At the DFT-r2SCAN level, Ti<sub>3</sub>Ir<sub>2</sub>Pt (P4/mmm) shows a density of states at the Fermi energy including spin-orbit interaction of 0.72 per eV per atom and a spin-orbit-corrected cohesive energy E<sub>coh</sub> of 6.25 eV atom⁻¹.
According to DFT-r2SCAN, LuB<sub>12</sub>H<sub>12</sub> (C2/c) has a formation energy from the elements of -0.3 eV atom⁻¹.
According to DFT-r2SCAN, CaYCuTe<sub>2</sub>S (Cmcm) has a Cu–S nearest-neighbor distance of 2.42 Å, a Cu–Te nearest-neighbor distance of 2.63 Å, an Y–S nearest-neighbor distance of 2.79 Å and a Ca–S nearest-neighbor distance of 2.94 Å.
According to r2SCAN shifted to the HSE06 gap, Ra<sub>2</sub>Al<sub>2</sub>O<sub>5</sub> (Ima2) has a refractive index along the a axis at 589 nm of 1.97, a refractive index n along [010] at λ = 589 nm of 1.94 and a refractive index at 589 nm for light polarized along c of 1.93.
According to r2SCAN+rVV10, C<sub>16</sub>H<sub>12</sub>N<sub>2</sub>OS (P-1) has a formation energy from the elements of 0.0 eV atom⁻¹.
At the r2SCAN+U level, CsSrNpBr<sub>6</sub> (P-31c) shows a Np spin moment magnitude (with SOC) of 3.65 μ_B and a total spin moment M<sub>spin</sub> with spin–orbit coupling (SOC) of 3.88 μB per formula unit.
According to DFT-r2SCAN, HfTa(AsO4)3 (R3c) has a mean Hf Bader volume of 9.8 Å3, a mean Ta Bader volume of 9.0 Å3, a mean As Bader volume of 7.7 Å3 and a mean O Bader volume of 17.2 Å3.
According to r2SCAN+U, Cs<sub>2</sub>PuI<sub>5</sub>Cl (Cm) has a theoretical E<sub>g</sub> of 0.8 eV.
At the r2SCAN+U level, Zn<sub>4</sub>MnO<sub>5</sub> (Cm) shows an average partial charge on zinc by Bader partitioning of 1.28 e, an average partial charge on manganese by Bader partitioning of 1.44 e and an average partial charge on oxygen by Bader partitioning of -1.31 e.
According to r2SCAN+rVV10, KCrSnTe<sub>3</sub> (P2<sub>1</sub>/m) has a mean K Bader volume of 22.8 Å3, a mean Cr Bader volume of 12.7 Å3, a mean Sn Bader volume of 30.2 Å3 and a mean Te Bader volume of 42.6 Å3.
According to DFT-r2SCAN, Na3(CO3)2 (Pnnm) has a mean Na Bader volume of 8.6 Å3, a mean C Bader volume of 2.8 Å3 and a mean O Bader volume of 17.1 Å3.
At the DFT-r2SCAN level, Sr<sub>3</sub>Pd<sub>4</sub>Si<sub>2</sub> (C2/m) shows a C44 of 29.3 GPa, a C55 of 17.7 GPa, a C66 of 20.0 GPa, a C15 of -7.7 GPa, a C25 of 6.2 GPa and a C35 of 4.5 GPa.
At the r2SCAN+rVV10 level, C<sub>12</sub>H<sub>8</sub>P<sub>8</sub> (P-1) shows a volume of 14 Å^3/atom.
At the DFT-r2SCAN level, AgGa<sub>3</sub>Al (P6<sub>3</sub>mc) shows an absorptive part of the interband relative permittivity at 3 eV of 6.0 and an absorptive part of the interband relative permittivity at 5 eV of 1.6.
At the DFT-r2SCAN level, Zr4Co3Cu (Pmm2) shows a formation energy from the elements of -0.2 eV atom⁻¹.
According to DFT-r2SCAN, PtAgZn<sub>2</sub> (Pmmm) has a density of states at the Fermi energy including spin-orbit interaction of 0.28 per eV per atom.
According to r2SCAN+rVV10, KNaNbCl6 (P-31c) has a Nb–Cl nearest-neighbor distance of 2.43 Å, a Na–Cl nearest-neighbor distance of 2.76 Å and a K–Cl nearest-neighbor distance of 3.07 Å.
At the DFT-r2SCAN level, LaMgPdSn2 (I-4m2) shows a size of the Mg NMR quadrupolar coupling C<sub>Q</sub> of 2.28 MHz, a highest Mg NQR frequency of 0.684 MHz, a V<sub>zz</sub>(Pd) of -1.44 ×10²¹ V/m², an EFG asymmetry parameter η at the Pd site of 0.00, a size of the Pd NMR quadrupolar coupling C<sub>Q</sub> of 23.0 MHz and a highest Pd NQR frequency of 6.90 MHz.
According to r2SCAN+U+rVV10 shifted to the HSE06 gap, Ba<sub>2</sub>MnBr<sub>6</sub> (P2<sub>1</sub>/c) has a refractive index at 589 nm in a direction 13° from the a axis of 1.91, a 589 nm refractive index for polarization 47° off the c-axis of 1.92 and a refractive index n along [010] at λ = 589 nm of 1.93.
According to DFT-r2SCAN, NaCuZrSeS<sub>2</sub> (Cmcm) has an energy spacing of the two uppermost valence bands of 0.24 eV.
At the r2SCAN+U level, CaFeTeO<sub>6</sub> (P312) shows a G-modulus of 51.0 GPa, an E-modulus of 132 GPa, a Poisson ratio of 0.29, a ρ<sub>calc</sub> of 4.65 g/cc, a K of 98.0 GPa and a Ranganathan–Ostoja-Starzewski anisotropy index of 0.80.
According to DFT-r2SCAN, RbAu2Tl2 (C2/m) has an average partial charge on rubidium by Bader partitioning of 0.77 e, an average partial charge on gold by Bader partitioning of -0.55 e and an average partial charge on thallium by Bader partitioning of 0.17 e.
According to DFT-HSE06, C<sub>20</sub>H<sub>16</sub>MnN<sub>6</sub>O<sub>10</sub> (P-1) has a theoretical E<sub>g</sub> of 3.5 eV.
At the DFT-r2SCAN level, CaYPd4Ge2 (P-6m2) shows a bulk elastic modulus of 93 GPa.
According to r2SCAN+rVV10, ordered YTe<sub>0.75</sub>S<sub>0.25</sub> (R-3m) has an ε′(633 nm) of -3.1 and a dielectric loss factor ε″ at 633 nm wavelength of 3.5.
At the r2SCAN with spin–orbit coupling level, YSc(AsO4)2 (I-4m2) shows an electronic band gap at the r2SCAN+SOC level of 4.65 eV.
At the r2SCAN+rVV10 shifted to the HSE06 gap level, Ba<sub>2</sub>(CN<sub>2</sub>)Br<sub>2</sub> (C2/m) shows a refractive index n along [010] at λ = 589 nm of 1.77, a 589 nm refractive index for polarization 22° off the c-axis of 1.78 and a refractive index at 589 nm in a direction 15° from the a axis of 2.01.
According to DFT-r2SCAN, Ta<sub>2</sub>Pt<sub>3</sub>S<sub>8</sub> (Pbam) has a mean Pt Bader volume of 18.3 Å3, a mean Ta Bader volume of 11.6 Å3 and a mean S Bader volume of 23.7 Å3.
At the r2SCAN+U level, perovskite-type CdVO<sub>3</sub> shows a bulk elastic modulus of 200 GPa.
At the DFT-r2SCAN level, ordered V<sub>3</sub>Ga<sub>0.75</sub>Al<sub>0.25</sub> (Pmmm) shows a density of states at the Fermi level of 0.71 per eV per atom.
According to DFT-r2SCAN, epsilon-Cu3Sn (Cmcm) has a density of states at the Fermi level of 0.26 per eV per atom.
According to r2SCAN+rVV10, Ca5GaBi6 (C2/m) has a Ga 4s electron count per atom (filled states) of 1.8, a centroid of the occupied Ga 4s PDOS (E<sub>F</sub> = 0) of -5.24 eV, a Ga 4p electron count per atom (filled states) of 1.7, a Bi 6s electron count per atom (filled states) of 1.9, a centroid of the occupied Bi 6s PDOS (E<sub>F</sub> = 0) of -10.97 eV and a Bi 6p electron count per atom (filled states) of 4.0.